Calculated properties

formula  case  method  remark  result
α-cristobalite SiO2(101) with 4.9 single silanols per nm²  reaction O-SiH3* + tBuOH → O-SiH2(OtBu)* + H2 (co-reactant's ligand exchange; following O-H* + SiH3(NiPr2) → O-SiH3* + HNiPr2; the grafted Si is bonded to one O of the surface), 1.63 nm² cell  transition-state theory on r2SCAN+rVV10  this method missed its lab check on barriers; a higher saddle may lie on the way  log10 k for the surface reaction of the adsorbed reactant (k in s⁻¹, 100 °C) -7.4; log10 k for the surface reaction of the adsorbed reactant (k in s⁻¹, 200 °C) -3.5; log10 k for the surface reaction of the adsorbed reactant (k in s⁻¹, 300 °C) -1.0; log10 k for the surface reaction of the adsorbed reactant (k in s⁻¹, 400 °C) 0.8
bare amorphous HfO2  surface O atom (bonded to 2 Hf, and to Hf of the adsorbate; 0.5 Å below the adsorbate-free surface's top heavy atom) beside reacted HfCl4 (split into Cl3Hf (on Hf and O) and Cl (on Hf)), coverage 0.84 per nm²  r2SCAN+rVV10  one small patch, and a learned potential made the glass; other products may be lower  minimum bond distance r_min(O–Hf) 2.18 Å; max. O-Hf bond distance 2.25 Å; distance from surface O to the bonded Hf atom of the adsorbate 1.94 Å